First-principles data

Pt2Se8SnV [C2/m, No. 12] was studied in BEEF-vdW (remark: doubtful: differences from other cells or methods may come from unequal k-meshes, smearings or other settings), where its spin polarisation of the electronic states near the Fermi level equals 47.58 %. The (100) surface of RuB2 [Pmmn] (14.3 Å film) was studied in HSE (remark: doubtful: it includes the strain energy of another functional's geometry), where its surface energy per unit area equals 2.84 J/m². Within r²SCAN, the (110) surface of AlCuNiTi [F-43m, No. 216] (10.4 Å film) is found to have a surface energy per unit area of 2.03 J/m². Within GGA-PBEsol, a two-dimensional structure of Pt3S2Se3Te is found to have a formation enthalpy of -0.36 eV per atom. Within GGA-PBEsol, the (100) surface of FePt2V [Pmmn, No. 59] (4.3 Å film) (remark: doubtful) is found to have a surface energy per unit area of 2.24 J/m². Au substituting for Zn (site 2 of 2) in Zn5In2S8 [I-4m2] (1 in 10) was studied in HSE, where its calculated width of the largest electronic gap close to E_F equals 1.944 eV and its calculated HOMO-LUMO energy gap ΔE_HL equals 0.000 eV. In experiments on undoped Zn5In2S8 (hexagonal), the band gap is 2.84 eV. CrF2O2 [P2_1/c, No. 14] was studied in optB88-vdW (remark: doubtful: this method may have relaxed the cell to another structure than the given one), where its calculated width of the largest electronic gap close to E_F equals 2.768 eV and its calculated HOMO-LUMO energy gap ΔE_HL equals 2.768 eV. P substituting for O (site 2 of 3) in CsLi2H3O3 [P21/m] (8.33% P) was studied in DD-RSH-CAM (remark: doubtful), where its calculated width of the largest electronic gap close to E_F equals 3.864 eV. La3O3S [R-3, No. 148] was studied in evGW0@r2SCAN, where its calculated E_g equals 1.55 eV. Within PET-OMAD-S (machine-learned potential), the (010) surface of HgS3Zn2 [Cmc2_1, No. 36] (10.2 Å film) is found to have a surface energy per unit area of 0.43 J/m². Cu5Al2Si [I4/mmm] was studied in optB86b-vdW, where its density of states N(E) averaged over approximately E_F ± 0.2 eV equals 0.278 states/eV per atom. A neutral Si vacancy (next to 4 Mo, 6 Si, 1 Ta and 1 Ti) in TiMo2TaSi4 [Pmm2] (32-atom cell) was studied in BLYP, where its density of states N(E) averaged over approximately E_F ± 0.4 eV equals 0.575 states/eV per atom.